Calculated properties

Formula	Space group	Theory	Remark	Result
Co₆GaAl₅	Cmmm, no. 65	DFT-PBEsol	-	Debye temperature derived from elastic moduli 606.5 K
TlInCl₆	C2, no. 5	DFT (LDA)	doubtful: it includes the strain energy of another functional's geometry	enthalpy of formation -1.08 eV/atom